Crystal & Symmetry & Method & Result \\
\hline
NbPt3Zn2 & P4/mmm & r2SCAN & DOS at E$_{F}$ with SOC 0.36 per eV per atom; cohesive energy E$_{c}$ including the spin-orbit interaction 4.77 eV atom⁻¹ \\
Sr$_{2}$Ir$_{2}$Ga & C2/c & r2SCAN & bare conduction-electron plasma energy E$_{p}$ 2.66 eV; lowest of the three principal unscreened plasma energies 2.22 eV; lowest bulk plasmon energy 11.94 eV; solar absorptance of an opaque sample 53 %; luminous transmittance T$_{lum}$ for a 10 nm thin film 29 %; spectral extent of optical hyperbolicity 0.00 eV \\
Li4CeCu3F12 & Im-3 & HSE06 & largest absolute integrated magnetization in any Ce atomic sphere 0.96 μ_B; largest absolute integrated magnetization in any Cu atomic sphere 0.57 μ_B \\
Ba$_{2}$Rh$_{3}$PdSb$_{4}$ & P$\bar{4}$m2 & r2SCAN & imaginary part of the interband dielectric function at 3 eV 6.6; imaginary part of the interband dielectric function at 5 eV 8.5 \\